First-principles data

r2SCAN on HSE06 geometries gives the C-Sr pair (CO–SrZr) in m-ZrO2 (charge -1, spin 1/2, on the O site with 3 Zr at a mean 2.09 Å, about C1 symmetry, nucleus: Zr with 6 O at 2.04 to 2.32 Å and 1 C at 2.27 Å, 2.27 Å from the atom with the most spin) (remark: the isotropic part lacks core polarization; in a test radical the isotropic part was over 25% off the all-electron value) a b(⁹¹Zr) (axial hf coupling, A∥ = a + 2b) of -1.15 MHz. PBEsol on HSE06 geometries predicts that the Al-Ga pair (AlHf–GaHf) in ordered Hf0.5Zr0.5O2 in #7 (polar orthorhombic phase, Hf and Zr in alternate (001) planes, charge -1, spin 1/2, about C1 symmetry, nucleus: Zr with 7 O at 2.05 to 2.34 Å, 3.5 Å from the atom with the most spin) (remark: this charge is never the stable one; the isotropic part lacks core polarization) has a b(⁹¹Zr) (axial hf coupling, A∥ = a + 2b) of -0.46 MHz.